Task: estimate the transition-state theory on optB88-vdW//r2SCAN+rVV10 (no better than guessing on published processes) result for the initial uptake of bis(ethylcyclopentadienyl)ruthenium after the inhibitor CF3COOH (100 Pa; a layer with a one-molecule gap in each cell wherever it stays) on bare TiN(100) compared with a-Si₃N₄ terminated by 4.3 NH₂ and 4.3 NH groups per nm² (precursor partial pressure 10 Pa) (remark: r2SCAN+rVV10 missed its lab check on sticking probabilities; first steps on ideal surfaces, not a film's selectivity; one patch of a glass that a learned potential made; the slab has a lower form; this approach missed its lab check on selectivity; uptake on Si3N4 may be too high; uptake on TiN(100) may be too low).
Answer: log10(rate on TiN(100) / rate on Si₃N₄) at 150 °C -29.9, log10(rate on TiN(100) / rate on Si₃N₄) at 250 °C -24.1 and log10(rate on TiN(100) / rate on Si₃N₄) at 350 °C -20.1